Calculated properties

InN(11-20) clean surface, reaction Al(CH3)3(g) → Al(CH3)2* + CH3* (dissociative adsorption; Al(CH3)2 goes to the N atom and CH3 to the In atom) at two bonded surface atoms (bare In and bare N), 1.40 nm² cell
functional: r2SCAN+rVV10
remark: the saddle covers only part of the step; the saddle may be that of another motion
d(Al–N) at the TS (bond formed): 1.90 angstrom
d(C–In) at the TS (bond formed): 2.70 angstrom
transition-state interatomic distance of the Al–C bond broken in the reaction: 2.05 angstrom
lower bound on the magnitude of the imaginary frequency at the transition state: 44 cm^-1